r²SCAN+rVV10 predicts that a ferroelectric orthorhombic HfO₂(110)/cubic RuAl(110) stack (remark: this method missed its lab check) has an out-of-plane static permittivity of the film's bulk crystal of 20.6 and an ion-clamped dielectric constant of the film's bulk crystal perpendicular to the film plane of 4.78.

r²SCAN+rVV10 predicts that Fd-3m La2Zr2O7(110) on P-4m2 CdZnTe2(100) [zincblende (110)] has a work of separation per unit area of 0.48 J/m², a shortest film–substrate distance of 1.92 Å and a dipole potential step across the interface of -1.26 eV.

r²SCAN+rVV10 predicts that Fm-3m GeTe(110) on C2/m MgV2O6(001) has a work of separation per unit area of 0.27 J/m², a shortest film–substrate distance of 2.65 Å and a dipole potential step across the interface of -0.35 eV.

r²SCAN+rVV10 predicts that Ir(111) bonded to WO₃(1̄01) (remark: this method failed a lab check: a work of adhesion's change between two substrates) has an interface separation energy of 0.64 J/m², a work of adhesion (capped at twice the metal surface energy) of 0.64 J/m² and an equilibrium contact angle of 141 deg.

r²SCAN+rVV10 with HSE06 band edges predicts that cubic SrPd₂(100) on an orthorhombic InVO₄(011) substrate (remark: this method failed a lab check: a barrier's change between two metals on one substrate) has an n-SBH of 0.83 eV and a p-SBH of 3.82 eV.

r²SCAN gives YSi on AlGaN2(0001) an interfacial energy σ of 0.56 J/m².

r²SCAN+rVV10 predicts that Pmc21 AlInN2(010) [wurtzite (10-10)] on I41/a SrMoO4(101) has a work of separation per unit area of 0.90 J/m², a shortest film–substrate distance of 2.21 Å and a dipole potential step across the interface of 1.36 eV.

HSE06 predicts that tetragonal ZnGeAs₂(100)/zinc-blende BeTe(100), fit 2 (remark: not checked against measurements) has a valence band offset of ZnGeAs₂ with respect to BeTe of -0.05 eV and a conduction band offset of ZnGeAs₂ with respect to BeTe of -1.38 eV.

r²SCAN+rVV10 gives Fm-3m CaF2(110) on Pmmm KAuO2(011) a work of separation per unit area of 0.54 J/m², a shortest film–substrate distance of 2.40 Å and a dipole potential step across the interface of -0.89 eV.

r²SCAN gives a Ni gate electrode on amorphous Al₂O₃ (remark: a learned potential made the glass) a workfunction of the detached gate metal of 4.392 eV and an unrelaxed interfacial separation energy per unit area of 1.655 J/m².

a dielectric-dependent hybrid + SOC gives β-Al0.75Ga1.25O3/β-In0.25Ga1.75O3 on β-Ga2O3(−201) (remark: this method failed a lab check: barrier for holes) a valence band offset of β-Al₀.₇₅Ga₁.₂₅O₃ with respect to β-In₀.₂₅Ga₁.₇₅O₃ of -0.243 eV.

r²SCAN+rVV10 predicts that Sr(111) on GaN(11−20) (wurtzite structure) (remark: this method failed its lab check) has an interface separation energy of 1.77 J/m², a work of adhesion (capped at twice the metal surface energy) of 0.86 J/m² and an equilibrium contact angle of 0 deg.

r²SCAN with HSE06 band edges predicts that LaPd3 on 4H-SiC(000-1) (remark: this method failed its lab check) has an n-SBH of 2.32 eV and a p-SBH of 0.82 eV.

r²SCAN predicts that amorphous Hf0.9Si0.1O2 on Ge (remark: a learned potential made the glass; this method failed its lab check) has a dielectric film density of 8.129 g/cm3 and an ion-clamped dielectric constant of the insulator of 3.819.

r²SCAN with HSE06 band edges predicts that Hf2Si on Si(110), with segregated Y (remark: this method failed its lab check) has an n-SBH of 0.31 eV and a p-SBH of 0.81 eV.

r²SCAN+rVV10 with HSE06 band edges predicts that anti-Ruddlesden-Popper Ca₄P₂O(001)/cubic PbS(100) has a valence band offset of Ca₄P₂O with respect to PbS of -0.73 eV.